Calculated properties

At the HSE06 on r2SCAN+rVV10 geometries level, vacancy-compensated Er-doped ZrO₂ (monoclinic, P21/c) with 12.5% Er on cation sites and 3.12% vacancies on O sites (stress-free, one quasi-random Zr28Er4O62 cell) (remark: not checked against measurements; a more distorted form of the stress-free polar phase is lower; 4f levels left out) shows a ΔE_HOMO relative to the polar Pca2_1 phase, aligned at the anions of -0.05 eV and a ΔE_CBM vs polar Pca21 phase (anion alignment) of 0.06 eV.
According to HSE06, a Hf-for-Ba substitution (Hf_Ba) in tetragonal barium metatitanate (with the pure elements as reservoirs) (remark: the perfect host is probably unstable at 0 K; a hybrid suits this metal reservoir poorly; not checked against measurements) has a formation energy with the Fermi level at midgap of -1.72 eV, a stable charge state q at midgap EF of 2 e, an E_form at the VBM (q = +2) of -5.09 eV and an E_form at the VBM (q = +1) of -1.75 eV.
According to r²SCAN, an In atom (bonded to 5 O at 2.05 to 2.19 Å) in amorphous In-Ga-Zn-O (In:Ga:Zn = 4:2:3) (defect-free, quenched sample 5) (remark: such values missed their lab check, which had only other elements; a learned potential made the glass) has a QCC C_Q for In-115 of 186 MHz and an asymmetry ηQ of the quadrupole coupling tensor of 0.81.
According to ωB97M-V//PBE0-D3(BJ), the gas-phase reaction AlH2(NHMe) → AlH + MeNH2 (remark: not checked against measurements) has a ΔrH(298 K) of 210.0 kJ mol⁻¹, a Gibbs free energy change of the reaction at 298 K and 1 bar of 169 kJ mol⁻¹, a Gibbs free energy change of the reaction at 500 K and 1 bar of 142 kJ mol⁻¹ and a Gibbs free energy change of the reaction at 700 K and 1 bar of 116 kJ mol⁻¹.
At the r2SCAN+rVV10 level, the reaction O-H* + MoO2Cl2 → O-MoO2Cl* + HCl at a full inhibitor layer of 1,2,4-triazole (bound by triazole + OH* → C2H2N3* + H2O; 3.4 per nm²), less one molecule per cell, on amorphous SiO2 with 4.1 OH per nm² (1.45 nm² cell) (remark: one patch of a glass that a learned potential made; the slab has a lower form) shows a net Bader charge of the reacting O atom at the TS of -1.44 e, a net Bader charge of the reacting H atom at the TS of 0.54 e, a net Bader charge of the reacting Mo atom at the TS of 2.59 e and a net Bader charge of the reacting Cl atom at the TS of -0.62 e.
According to RPBE + transition-state theory with r2SCAN vibrations, zirconium disilicide (ZrSi₂) (Cmcm, orthorhombic) (stoichiometric crystal) (remark: the same calculation in r2SCAN missed its lab check on diffusion in compounds; a lower path may exist) has an Ea of the formula-unit net-transport diffusivity (not tracer) at 300 °C, ∥ c of 4.33 eV, a log10 of the mass-transport (not tracer) diffusion coefficient of whole formula units in cm²/s at 100 °C along the c axis of -57.4, a log10 of the mass-transport (not tracer) diffusion coefficient of whole formula units in cm²/s at 300 °C along the c axis of -37.0 and a log10 of the mass-transport (not tracer) diffusion coefficient of whole formula units in cm²/s at 400 °C along the c axis of -31.3.
At the r2SCAN+rVV10 level, normal Si-O bond near the interface of a-SiO₂ on a-InGaZnO₄ (0.1 Å into the amorphous InGaZnO4 from interface 2, total charge 0, reaction: Si-O + H2 → Si-H + H-O) (remark: one path at one site in one model; an end point may not be fully relaxed; the path dips below its start; not checked against measurements) shows an initial-state energy, EIS, with the lone neutral site and H₂ in the gas phase as the energy zero of 0.15 eV.
At the r2SCAN on r2SCAN+rVV10 geometries level, a freestanding (100)-oriented antipolar Pbca Hf₀.₅Zr₀.₅O₂ thin film with a thickness of 6 cation layers (indexed on a 10.0 × 5.2 × 5.1 Å cell, Hf and Zr in alternate planes, with 2 H2O taken up on each face per 27 Å² cell) (remark: not checked against measurements; sensitive to the arrangement of H) shows a magnitude of the vacuum-level offset between the two faces of 0.00 eV.
According to HSE06 on r2SCAN geometries, an In atom (bonded to 6 O; 3.64 Å from the defect) at an O vacancy (charge +2; the missing O was bonded to 1 In and 2 Ga; nearest metals Ga at 2.1 Å, In at 2.2 Å, Ga at 2.4 Å, Zn at 3.0 Å and Ga at 3.0 Å) in non-crystalline InGaZnO₄ formed by cooling at 270 kelvin per picosecond (remark: such values missed their lab check, which had only other elements; a learned potential made the glass; includes a lasting rearrangement of the glass) has a QCC C_Q for In-115 of 199 MHz.
According to r2SCAN+rVV10, an F atom (bonded to Ti of the surface; accepting an H bond from O) of reacted NF3 (split into F2N (on Ti) and F (on Ti)) on O-terminated TiN(111) (1 ML of O on the sites of the next N layer, with H on one third of the O atoms) (coverage 1.08 per nm²) (remark: an idealized termination; other products may be lower) has a fluorine–titanium bond distance to the surface of 1.81 angstrom, an accepted H-bond length (H···acceptor, O donor) of 1.96 angstrom and a z coordinate relative to the highest non-hydrogen atom of the slab without adsorbate of 2.1 angstrom.
At the r2SCAN+rVV10 level, a rearranged F-bearing amorphous Al₂O₃ surface in which 5.4 O atoms per nm² have each been replaced by 2 F (1.11 nm² cell) (remark: a rebuilt layer, which a real surface needn't reach; from a provisional projection; one patch of a glass that a learned potential made) shows an avg. ICOHP of intact Al–F/Al–O back bonds, before modification, surface Al binding 1 added F of -5.96 eV and a modified-surface average ICOHP of uncleaved back bonds to fluorine and oxygen, for surface aluminum bound to 1 of the introduced fluorine atoms of -5.75 eV.
At the r2SCAN+rVV10 level, Pca2_1 HfO₂:Ce (12.5% of cation sites) with the dopants placed in successive adjacent cation planes perpendicular to the polar phase's c axis (stress-free, Hf28Ce4O64 cell, uniform polarization reversal through the tetragonal structure) (remark: not checked against measurements) shows a ferroelectric switching energy barrier of 52.3 meV per formula unit, an energy of the switched state relative to the initial state, with the dopant sites unchanged of 0.0 meV per formula unit and a Ps = ΔP/2 along the c axis of 48.6 μC/cm2.
According to scalar-relativistic r2SCAN, the Ne + Fe system (two neutral atoms in free space) (lowest electronic state found, classical scattering by the repulsive part of the potential, Fe striking Ne at rest, by laboratory energy) (remark: not checked against measurements) has a nuclear stopping power per unit atomic number density at 377 eV of 372 eV Å², a nuclear stopping power per unit atomic number density at 1130 eV of 611 eV Å², a nuclear stopping power per unit atomic number density at 3767 eV of 970 eV Å² and a nuclear stopping power per unit atomic number density at 11302 eV of 1330 eV Å².
At the r2SCAN-D4//ωB97X-D3(BJ) level, the gas-phase ion-pair formation e⁻ + NiCpH → NiH⁺ + Cp⁻ + e⁻ (remark: not checked against measurements) shows a thermochemical threshold Eth(0 K) of 9.94 eV.
At the rev-vdW-DF2//r2SCAN+rVV10 level, a full inhibitor layer of trimethoxy(propyl)silane (bound by Si(nPr)(OMe)3 → SiC6H15O3* + ½ H2) on bare Pt(111) (1.67 nm² cell, 1.8 molecules per nm²) (remark: r2SCAN+rVV10 missed its lab check on layers' densities and losses) shows a mean reaction energy, ΔE_rxn, per molecule of -0.71 eV and a re-adsorption reaction energy of the least strongly bound molecule of -0.63 eV.
At the RPBE ΔSCF on r2SCAN+rVV10 geometries level, a surface Ru atom (bonded to 9 Ru, and to Cl of the adsorbate; level with the adsorbate-free surface's top heavy atom; one of 4 alike) beside reacted SiMe2Cl2 (split into C2H6ClSi (on Ru) and Cl (on Ru)) on clean Ru(0001) (coverage 0.99 per nm²) (remark: its lab check passed, but had no case like this; other products may be lower) shows a Ru 3d5/2 core-electron binding energy (CEBE) from EF on a scale anchored to one measured line of 279.73 eV and a Ru 3d5/2 binding energy shift relative to the substrate peak of -0.27 eV.
According to r²SCAN, an O atom (bonded to 3 In; 3.19 Å from the defect) at interstitial H (charge +1; as a hydroxyl; nearest metals Zn at 2.4 Å, In at 2.6 Å, Ga at 2.6 Å, In at 2.8 Å and In at 3.1 Å) in amorphous In-Ga-Zn-O (In:Ga:Zn = 5:1:3) (remark: such values missed their lab check; a learned potential made the glass) has an oxygen-17 quadrupolar coupling C_Q of 4.47 MHz and an asymmetry ηQ of the quadrupole coupling tensor of 0.36.
According to r2SCAN with semicore states, an O atom (bonded to 3 Ga at 1.89 to 1.91 Å) in amorphous In-Ga-Zn-O (In:Ga:Zn = 1:3:6) (defect-free, quenched sample 4) (remark: such values missed their lab check; a learned potential made the glass) has an oxygen-17 quadrupolar coupling C_Q of 5.78 MHz.
At the r2SCAN with half a core hole level, an O atom (neighbours Ga at 1.83 Å (which has 4 O), Zn at 1.92 Å (4 O), Zn at 1.95 Å (4 O)) in amorphous In-Ga-Zn oxide (In:Ga:Zn = 1:1:2) (defect-free, quenched sample 4, 1 eV broadening, energy scale calibrated to ZnO's measured peak) (remark: such values missed their lab check; a learned potential made the glass) shows an O K-edge absorption onset at a cross section of 0.25 Mb of 532.09 eV, an O K-edge absorption centroid position in the 528–548 eV window of 538.82 eV, an O K-edge XAS peak position (1st of 2 peaks) of 536.9 eV and an O K-edge NEXAFS peak energy (2nd peak out of 2) of 539.2 eV.
At the r2SCAN+rVV10//rev-vdW-DF2 level, CHNH₂* on Mo(111) (remark: the same calculation in rev-vdW-DF2 missed its lab check) shows a formation energy w.r.t. CH₄(g) + NH₃(g) + H₂(g) of 0.71 eV.
According to r²SCAN, an In atom (bonded to 5 O; 2.63 Å from the defect) at interstitial H (charge +1; as a hydroxyl; nearest metals In at 2.6 Å, In at 2.7 Å, Zn at 2.9 Å, In at 2.9 Å and In at 3.1 Å) in amorphous In-Ga-Zn oxide (In:Ga:Zn = 3:1:1) (remark: such values missed their lab check, which had only other elements; a learned potential made the glass; the sign means little, as η is near 1) has a QCC C_Q for In-115 of 212 MHz and an asymmetry ηQ of the quadrupole coupling tensor of 1.
According to RPBE//rev-vdW-DF2, the dissociation of adsorbed SiH₂F₂ into adsorbed SiH₂F and F on Ir(211) (remark: not checked against measurements; a pose with a barely broken bond is lower) has a reaction energy E_rxn, non-interacting separate adsorbates of 0.03 eV.
At the a collision-limit estimate on r2SCAN-D4//PBE0-D3(BJ) with Lindemann falloff level, the gas-phase reaction Al(CH3CH2CH2CH2)(CH3)2 → Al(C2H4)(CH3)2 + C2H5 (remark: not checked against measurements) shows a log10 of an upper bound on the rate constant in s⁻¹ at 300 °C, in 100 Pa of N₂ of -4.7.
At the RPBE on rescaled rev-vdW-DF2 geometries level, B in place of one Ta atom 3.3 Å below the Si-terminated TaSi2(10-12) surface (B relaxes off the site) (remark: the same calculation in rev-vdW-DF2 missed its lab check on pure metals; metastable, as the impurity lies lower away from the site; reference state: metastable, as the impurity lies lower away from the site) shows a segregation energy ΔE_seg referenced to a like site 4.2 Å beneath the surface (negative values favour this site) of -0.93 eV.